Formula  Space group  Case  Method  Result
hexagonal zirconium antimonide (Zr₅Sb₄)  P6₃/mcm, #193  (112̄0)-plane biaxial strain: -2%  PET-OMAD-S (machine-learned potential)  elastic strain energy 11.71 meV per atom; mean in-plane normal stress in the tension-positive convention -4.532 GPa
KAgPtF6  P312  +2% biaxial strain in the (0001) plane  PET-OMat-S (machine-learned potential)  elastic strain energy 2.233 meV per atom; mean in-plane normal stress in the tension-positive convention 1.035 GPa
cubic silver thallium zirconium sulfide (Ag₃TlZrS₄)  P4̄3m, #215  (001)-plane biaxial strain: -1%  SevenNet-l3i5 (machine-learned potential)  elastic strain energy 0.734 meV per atom; mean in-plane normal stress in the tension-positive convention -0.412 GPa
ST12 Ge  -  (100)-plane biaxial strain: +1.5%  PET-OMat-S (machine-learned potential)  elastic strain energy 3.810 meV per atom; mean in-plane normal stress in the tension-positive convention 1.781 GPa
Ta5Nb2  I4/mmm  -4.5% biaxial strain in the (001) plane  PET-OMAD-S (machine-learned potential)  elastic strain energy 41.55 meV per atom; mean in-plane normal stress in the tension-positive convention -10.71 GPa
CrB-type NbB  Cmcm  +2% uniaxial strain along [100]  PET-OMAD-S (machine-learned potential)  elastic strain energy 4.933 meV per atom; σ (uniaxial, tension positive) 7.310 GPa
zirconium tin selenide (ZrSnSe₄)  -  two-dimensional crystal, isotropic in-plane strain of -1%  PET-MAD-S 1.6 (machine-learned potential)  elastic strain energy 2.028 meV per atom; mean normal membrane stress (tension positive) -0.778 N/m
tetragonal iron cobalt aluminum silicide (Fe₂Co₂Al₃Si)  P4/mmm, #123  [001] axis strained by +2%, remaining dimensions unchanged  SevenNet-0 (machine-learned potential)  elastic strain energy 3.830 meV per atom; σ (uniaxial, tension positive) 5.249 GPa
rhombohedral silver tin chloride (Ag₂SnCl₆)  R3̄, #148  (0001)-plane biaxial strain: -1%  rev-vdW-DF2  elastic strain energy 1.149 meV per atom; mean in-plane normal stress in the tension-positive convention -0.602 GPa
monoclinic strontium lead copper oxide (SrPbCu₄O₆)  C2/m, #12  ε_[100] = -1.5%, uniaxial  GAM  elastic strain energy 1.583 meV per atom; σ (uniaxial, tension positive) -2.197 GPa
orthorhombic manganese boride (MnB₄)  Pnnm, #58  ε_[001] = +0.75%, uniaxial  MACE-MPA-0 (machine-learned potential)  elastic strain energy 0.372 meV per atom; σ (uniaxial, tension positive) 2.171 GPa
scheelite LuVO₄  -  (110)-plane biaxial strain: -2.4%  MACE-MPA-0 (machine-learned potential)  elastic strain energy 7.006 meV per atom; mean in-plane normal stress in the tension-positive convention -3.795 GPa
C  C2/m  +1% uniaxial strain along [100]  MACE-MPA-0 (machine-learned potential)  elastic strain energy 2.157 meV per atom; σ (uniaxial, tension positive) 11.21 GPa
Zr3TiO8  I-42m  +1.6% biaxial strain in the (001) plane, other dimensions held  DFT (PBEsol)  elastic strain energy 8.906 meV per atom; mean in-plane normal stress in the tension-positive convention 8.414 GPa
triclinic C₁₄H₁₂O₈S₄  P1̄, #2  ε_[100] = +3.6%, uniaxial  PET-OMat-S+D3(BJ) (machine-learned potential)  elastic strain energy 0.380 meV per atom; σ (uniaxial, tension positive) 0.358 GPa
trigonal Hf₃ZrSb₂As₂  P3̄m1, #164  (101̄0)-plane biaxial strain: +3%  PET-OMAD-S (machine-learned potential)  elastic strain energy 19.25 meV per atom; mean in-plane normal stress in the tension-positive convention 4.930 GPa